First-principles data

1. Ca5As4P4(010) surface (C2/m), 6.0 Å film: PET-OMAD-S (machine-learned potential) surface energy 0.60 J/m2
2. Ga6NP3As2 (P1), neutral antisite N on the P sublattice (site 2 of 3), 24-atom cell: r2SCAN0 computed widest gap near the Fermi level 0.836 eV, computed gap between filled and empty levels 0.836 eV
3. ordered Cd0.875Zn0.125S (Imm2), Tl replacing Cd (site 3 of 4), 1 in 14: r²SCAN lattice constant a 7.757 Å, lattice constant b 10.81 Å, lattice constant c 7.765 Å, mean distance from the doped site to its 6 nearest neighbours 2.819 Å, change in volume per atom 1.304 %
4. BiSbSe4 (P-1): r2SCAN+D3(BJ) formation energy -0.28 eV/atom
5. Mg2SiTe4 (I-42m), Bi substituting for Si, 1 in 8: PET-OMat-S (machine-learned potential) substitution energy 0.58 eV
6. HgBeS2 (I-42d): MACE-MPA-0+D3(BJ) (machine-learned potential) lowest optical phonon at the zone centre (negative if imaginary) 49.77 cm⁻¹
7. Sn2Pb3S3Se2 (Cm), As replacing Se (next to 6 Pb), 1 in 6: WC (remark: doubtful: it includes the strain energy of another functional's geometry) substitution energy 1.94 eV
8. MoSTe (P3m1), Se replacing S (site 1 of 3), 1 in 12: PBEsol+DMFT largest lasting moment of a d shell in the paramagnet 0.041 μB, largest instantaneous moment of a d shell 1.771 μB
9. VHf3S4Se4 (Pm), 2D form, 2 layers: r²SCAN work function 5.99 eV
10. Ni5As2 (C2/c), neutral Ni vacancy (13-fold site), 28-atom cell, Ni-rich: AM05 (remark: doubtful: it includes the strain energy of another functional's geometry) formation energy 0.64 eV
11. RhNaS2(11-20) surface (P-3m1), 7.2 Å film: GGA-PBEsol electron affinity 4.26 eV
12. ferroelectric lithium niobate, K replacing Nb, 12.5% K: SOGGA11-X computed gap between filled and empty levels 0.000 eV, net spin moment of the cell 4 μB, largest spin moment on one atom 0.782 μB
13. RhTaP (Pnma), As replacing P, 1 in 8: r2SCAN+SOC density of states within about 0.4 eV of the Fermi level 0.510 states/eV per atom
14. AgCu9 (P4/mmm), (110) surface, 5.5 Å film: HSE computed band gap 0.00 eV
15. AlW4Nb5 (P4/mmm): r²SCAN density of states within about 0.4 eV of the Fermi level 0.594 states/eV per atom
16. VCs2F4(001) surface (I4/mmm), 14.6 Å film: GGA-PBEsol (remark: not the ground state; doubtful: the result may have an error that comes from the set-up or the analysis) ionization potential 1.31 eV
17. Al4NiPtAgIr (Amm2): HSE computed band gap 0.00 eV
18. PdRb2I2Br4 (I4/mmm), Cl replacing Br, 1 in 16: MS1 (remark: doubtful: it includes the strain energy of another functional's geometry) substitution energy -0.24 eV
19. Al2Au8Mg(110) surface (C2/m), 7.7 Å film: HSEsol work function 4.94 eV
20. ordered CaCuP0.5As0.5(11-20) surface (P-6m2), 4.1 Å film: HSE computed band gap 1.56 eV
21. ordered PbSnS1.5Te0.5 (P-1), neutral antisite S on the Pb sublattice, 32-atom cell: HSE12s computed widest gap near the Fermi level 0.594 eV, computed gap between filled and empty levels 0.594 eV
22. LiK2BP2 (C2/m): SOGGA formation energy -0.34 eV/atom
23. AgNiSrGe(100) surface (P4/nmm), 4.0 Å film: r²SCAN work function 4.01 eV
24. VNbHf2N4 (Cm), neutral N vacancy (next to 4 Hf, 1 Nb and 1 V), 32-atom cell, from the pure elements: GGA-PBEsol formation energy 3.10 eV